Calculated properties

* rearranged form of amorphous InGaZnO4 with OH, then modified (OH replaced by Br: 0.9 per nm²), recoil ejection of Br from the surface, kick along the outward normal to the Br atom, which has 1 Br-In bond to the surface and is outermost, 1.16 nm² cell at 0 K, one trajectory after a recoil of 4.526 eV: r²SCAN molecular dynamics (remark: a learned potential made the glass) rise of the Br (at 16.3 fs) 0.53 Å, rise of the Br (at 32.8 fs) 1.02 Å, rise of the Br (at 52.3 fs) 1.53 Å, rise of the Br (at 73.3 fs) 2.02 Å, rise of the Br (at 97.3 fs) 2.52 Å, rise of the Br (at 122.8 fs) 3.01 Å
* wurtzite AlN (space group P63mc), C on N's site next to Ca on Al's site, charge -1, spin 1/2, about C3v symmetry, nucleus: Al with 3 N at 1.89 to 1.90 Å and 1 C at 1.92 Å, 1.92 Å from the atom with the most spin, mean of 3 alike: PBEsol on HSE06 geometries (remark: the isotropic part lacks core polarization) isotropic ²⁷Al hyperfine coupling a -27.4 MHz, axial ²⁷Al hyperfine coupling b (A∥ = a + 2b) 1.11 MHz
* wurtzite ZnO with Si on 4.17% of the cation sites and compensating vacancies on 4.17% of the cation sites, stress-free, one quasi-random Zn44Si2O48 cell, uniform polarization reversal through the layered hexagonal structure: HSE06 on r²SCAN+rVV10 geometries calculated band gap (at the transition state) 2.63 eV
* monoclinic HfO2 (space group P21/c), Y on Hf's site next to a vacancy of O, on the O site with 3 Hf neighbours at a mean 2.08 Å, net spin 0 μB at charge -1 and 1 μB at charge -2: HSE (remark: the pair isn't bound at some charges) mass-weighted displacement ΔQ between the charge states (-1/-2) 2.04 amu^½ Å, largest displacement of an atom between the charge states (-1/-2) 0.12 Å
* Zr-for-Hf substitution at the (010)-plane 180° ferroelectric domain wall in o-phase (Pca2_1) HfO2, in-register polar layers, tetragonal pattern unchanged, biaxial strain -2% normal to the polar axis, defect charge 0, non-polar parent-cell position (0, 0, 0), 1 defect/52 Å² of wall, oxygen not leaving its cation tetrahedron as the wall moves: LDA on r²SCAN+rVV10 geometries (remark: not checked against measurements; may be far too low, as this method favours a form midway through the step) barrier for the wall to step through the defect (easier direction) 0.033 eV, barrier for the wall to step through the defect (harder direction) 0.081 eV, barrier for the same area of wall without the defect 0.064 eV
* amorphous In-Ga-Zn oxide (In:Ga:Zn = 1:2:1), defect-free, quenched sample 8: r²SCAN ΔSCF (remark: such values missed their lab check; a learned potential made the glass) change in the mean binding-energy difference O 1s less In 3d (relative to crystalline In2O3) 0.24 eV, change in the mean binding-energy difference O 1s less Ga 2p (relative to crystalline β-Ga2O3) -0.26 eV, change in the mean binding-energy difference O 1s less Zn 2p (relative to crystalline ZnO) -0.29 eV
* beta-gallium sesquioxide (space group C2/m), Zn-In pair (Zn(Ga)–In(Ga)), charge 0, spin 1/2, on the Ga site with 4 O at a mean 1.84 Å and the Ga site with 6 O at a mean 2.00 Å, about Cs symmetry, nucleus: Ga with 4 O at 1.83 to 1.87 Å, 4.44 Å from the atom with the most spin, mean of 2 alike: DD-PBE0 on HSE06 geometries (remark: the isotropic part lacks core polarization) isotropic ⁶⁹Ga hyperfine coupling a -2.92 MHz, axial ⁶⁹Ga hyperfine coupling b (A∥ = a + 2b) 0.73 MHz
* prereaction complex for gas-phase formation of RhH(SH)Cl3 from RhCl3 and H2S by oxidative addition (OA), singlet state: ωB97X-D3(BJ) (remark: a ground state's spin is unsure) entropy at 298 K and 1 bar relative to the separated reactants -146.2 J/(mol K)
* Zn4SeS3 (space group P-43m), Pd in an interstitial position, ordered alloy, under the most favorable growth conditions for the defect, Δμ_Pd = -0.17 eV relative to the elemental phase: r²SCAN with HSE06 band edges (remark: a lower state may be missing; the defect may not keep this charge in a larger cell; an unsure finite-size correction; not checked against measurements) formation energy with Fermi level at valence band top (charge +3) 1.27 eV
* near-interfacial V_N (O added) in Si3N4/Si(001), a-Si3N4 side of interface 1, d = 0.3 Å: HSE (remark: one site in one model; the defect moves or rebonds away from this site; includes a wider rearrangement of the stack; its depth differs with its charge; not checked against measurements) binding energy (positive if bound) relative to a free O atom (Fermi level at mid-gap of Si) 9.92 eV, binding energy (positive if bound) relative to a free O atom (Fermi level at the CBM of Si) 8.80 eV
* one adsorbed Cr atom on an Ta(100) substrate: r²SCAN+rVV10 (remark: this method missed its lab check on barriers; functionals disagree on its spin) hopping diffusion barrier in the easiest direction 1.005 eV
* cubic diamond (carbon), vacancy-vacancy pair (V(C)–V(C)), total magnetization (μB): 1 for q = +1, 2 for q = 0: HISS (remark: the spin is unsure; such values missed their lab check) emission width at 0 K (electron capture at charge +1) 0.24 eV, emission width at 0 K (hole capture at charge 0) 0.21 eV
* S vacancy with added H near the interface of h-BN on monolayer MoS2, defect depth 1.5 Å from interface 1, host monolayer MoS2: HSE06+D3(BJ) (remark: one site in one model; the defect moves or rebonds away from this site; includes a wider rearrangement of the stack; not checked against measurements) passivation reaction energy (negative if exothermic) exchanging atoms with H2 molecules (Fermi level at mid-gap of monolayer MoS2) -0.54 eV
* one Zr atom on free-standing monolayer 1H-MoSe2 with O in place of one Se of the upper face, where it lands from above, in a periodic sheet of 81 atoms: HSE06+rVV10 on r²SCAN+rVV10 geometries highest filled level relative to the vacuum (on the atom's side) -4.43 eV, lowest empty level relative to the vacuum (on the atom's side) -3.67 eV
* a bilayer of ZrSSe (Se-Zr-S from the bottom) on HfSe2 in AbC AcB stacking, sites lettered from the bottom, anions in capitals, strained to a common lattice: optB86b-vdW (remark: not checked against measurements) electrostatic potential step (vacuum above minus below) 86.0 mV, interlayer shear mode of rigid layers 13.8 cm-1, interlayer breathing mode of rigid layers 31.3 cm-1
* MgO (space group Fm-3m), Hg on Mg's site, charge -1, spin 1/2, about Oh symmetry, nucleus: Hg with 6 O at 2.36 Å, part of the defect and with the most spin: HSE (remark: the isotropic part lacks core polarization) principal ¹⁹⁹Hg hyperfine value (smallest in size) 25292 MHz, principal ¹⁹⁹Hg hyperfine value (middle in size) 25292 MHz, principal ¹⁹⁹Hg hyperfine value (largest in size) 25292 MHz